DFT results

Compound & Symmetry & System & Theory & Remark & Result \\
\hline
amorphous In-Ga-Zn oxide (In:Ga:Zn = 2:2:1) & - & H atom (of a hydroxyl; nearest O at 0.975 and 2.08 Å; its O has Zn at 2.00 Å (which has 4 O), Ga at 2.01 Å (6 O), In at 2.31 Å (6 O)) at interstitial H (charge -1; as a hydroxyl; nearest metals Ga at 2.4 Å, In at 2.4 Å, Zn at 2.5 Å, Zn at 2.7 Å and In at 3.1 Å) & r2SCAN & such values missed their lab check, which had only other elements; a learned potential made the glass; metals trap two of the electrons, and in HSE06 such forms are almost never as stable as charge +1; includes a lasting rearrangement of the glass & quadrupolar coupling C_Q(²H) 0.263 MHz; EFG asymmetry parameter η 0.02 \\
Al adatom on the Ca-terminated (001) surface of I4/mmm Al$_{4}$Ca & - & ideal cut, lowest-energy termination & RPBE & the same calculation in r2SCAN missed its lab check on pure metals' adatoms; uses lower magnetic states in which it wasn't relaxed; this ideal face wouldn't be stable in equilibrium & E$_{m}$ 0.41 eV; effective diffusion barrier, formation energy plus migration barrier, stoichiometric crystal at 300 °C 1.29 eV \\
bare Mo(110) & - & reaction Hf(NMe2)4 → C8H23HfN4* + H* (by C-H scission; Hf(NMe2)4 = tetrakis(dimethylamido)hafnium) at a full inhibitor layer of ethanol (bound by EtOH → C2H5O* + ½ H2; 5.9 per nm²), 1.54 nm² cell & r2SCAN+rVV10 & an unconfirmed saddle & C–H distance between the reacting atoms in the transition state 1.64 angstrom; H–Mo distance between the reacting atoms in the transition state 1.81 angstrom; C–Mo distance between the reacting atoms in the transition state 2.30 angstrom \\
intermediate in the aqueous cleavage of the Si-O bond of Si(C3H7)(OH)2-OSiH3 (a cluster model of a low-k film or a silane's monolayer) by acid hydrolysis with H3O⁺ & - & 3 further explicit waters, etchant at 1 mol/L, associative path; at this point: adduct & B3LYP-D4/C-PCM & - & length of the Si–O bond to the leaving group 1.843 angstrom \\
anti-Th3P4-type La$_{4}$Sb$_{3}$ & - & r2SCAN structure & r2SCAN & without dispersion, so weakly bound layers or chains may lie too far apart & ballistic conductance per unit area across the (001) plane 0.298 ×10¹⁵ S/m²; ballistic conductance per unit area across the (110) plane 0.286 ×10¹⁵ S/m²; ballistic conductance per unit area across the (111) plane 0.290 ×10¹⁵ S/m² \\
zinc blende AlN with Ca on 25% of the cation sites and V on 12.5% of the cation sites & - & stress-free, one quasi-random Al30Ca12V6N48 cell & r2SCAN+rVV10 & not checked against measurements & lattice parameter a 4.580 angstrom \\
amorphous Al$_{2}$O$_{3}$ with 7.2 OH per 100 Å² of surface & - & Mo(CO)6 adsorbed on a full inhibitor layer of butylamine (bound by BuNH2 + OH* → C4H10N* + H2O; 3.6 per nm²), less one molecule per cell,, 1.11 nm² cell, gas at 10 Pa & transition-state theory on optB88-vdW//r2SCAN+rVV10 & not checked against measurements; one patch of a glass that a learned potential made; the slab has a lower form; with estimated vibrations & log₁₀ of the equilibrium fractional surface coverage of the undissociated molecule at 250 °C, reactions excluded -5.1 \\
S at the Σ9 (111)/(-1-15)[1-10] asymmetric tilt grain boundary in fcc Cu & - & substituting for Cu, 1.0 solute atoms per nm² & r2SCAN & a lower structure may exist & closest S-Cu approach 2.36 angstrom; Bader charge on the sulfur solute -0.77 e; grain boundary expansion relative to the clean boundary, measured along the boundary normal 0.05 angstrom \\
cubic CuZr$_{2}$S$_{4}$ & Fd$\bar{3}$m & r2SCAN structure & LAK & - & ρ₀λ product (constant mean free path approximation) 22.2 ×10⁻¹⁶ Ω m² \\
amorphous In-Zn oxide (In:Zn = 2:1) & - & O atom (bonded to 3 In and 1 Zn; 2.85 Å from the defect) at an O vacancy (charge 0; the missing O was bonded to 3 In; nearest metals In at 1.4 Å, In at 2.1 Å, In at 2.4 Å, In at 3.3 Å and In at 3.3 Å) & r2SCAN & such values missed their lab check; a learned potential made the glass & oxygen-17 quadrupolar coupling C_Q 2.28 MHz; EFG asymmetry parameter η 0.63 \\
Zr-site Re in free-standing 1T-ZrS$_{2}$ single layer & - & - & HSE06 & r2SCAN+rVV10 and HSE06 give different structures; such sites, shapes and spins missed their lab check & nearest-neighbour Re–S distance in charge state +1 2.28 angstrom; net Bader charge of Re in the +1 charge state 1.52 e \\
near-interfacial V_O defect with one Cl atom added, a-SiO$_{2}$ on a-InGaZnO$_{4}$ & - & 0.7 Å into the amorphous InGaZnO4 from interface 2 & HISS & one site in one model; shallow levels aren't counted & charge state stable throughout the band gap of amorphous InGaZnO$_{4}$ 1 e \\
charge-compensated Y/Ti co-doped polar orthorhombic Hf$_{0.5}$Zr$_{0.5}$O$_{2}$ (Pca2_1) with Y on 12.5% and Ti on 6.25% of cation sites and vacancies on 3.12% of O sites & - & stress-free, one quasi-random Hf13Zr13Y4Ti2O62 cell, single domain, axis 1 the long one and 3 along the polarization as counted from fluorite & PBEsol & not checked against measurements; the polar phase is strongly distorted & stiffness matrix element C11 340 GPa; stiffness matrix element C22 376 GPa; stiffness matrix element C33 375 GPa; stiffness matrix element C23 128 GPa; stiffness matrix element C13 109 GPa; stiffness matrix element C12 139 GPa \\
amorphous SiO$_{2}$ with 4.1 OH per 100 Å² of surface & - & reaction O-H* + Ru(cymene)(chd) → O-Ru(chd)(cymene·H)* (Ru(cymene)(chd) = (1,3-cyclohexadiene)(p-cymene)ruthenium) at a full inhibitor layer of bis(dimethylamino)dimethylsilane (bound by SiMe2(NMe2)2 + H* → SiC4H12N* + C2H7N; 2.1 per nm²), 1.45 nm² cell, gas at 10 Pa & transition-state theory on HSE06-D3(BJ)//r2SCAN+rVV10 & not checked against measurements; from a constrained structure, not a true saddle; one patch of a glass that a learned potential made; the product can fall back, so it assumes a further step that takes 1 s; the slab has a lower form; with estimated vibrations & log10 of the site-normalized net reaction rate in s⁻¹ at 150 °C, with competing channels neglected -32.0; log10 of the site-normalized net reaction rate in s⁻¹ at 250 °C, with competing channels neglected -29.0; log10 of the site-normalized net reaction rate in s⁻¹ at 350 °C, with competing channels neglected -27.0 \\
amorphous In-Ga-Zn oxide (In:Ga:Zn = 1:1:4) & - & Ga atom (bonded to 4 O; 3.81 Å from the defect) at an O vacancy (charge 0; the missing O was bonded to 1 In, 1 Ga and 2 Zn; nearest metals Ga at 1.6 Å, Zn at 1.7 Å, In at 2.4 Å, Zn at 2.6 Å and Zn at 3.3 Å) & r2SCAN & not checked against measurements; a learned potential made the glass; with the core hole its sign may differ & Ga 1s binding energy shift in the initial-state approximation, relative to the Ga mean in the pristine film 0.43 eV; change in the atom's initial-state Ga 1s binding energy on introducing the defect -0.09 eV \\
aqueous conversion of [Sc(NH3)(H2O)7]³⁺ (square antiprismatic, singlet) to [Sc(NH3)(H2O)6]³⁺ (capped trigonal prismatic, singlet) & - & balanced by liquid water & PBE0-D3(BJ)/SMD//B3LYP-D4 with no outer waters & not checked against measurements & ΔG°(25 °C) -12.6 kJ/mol \\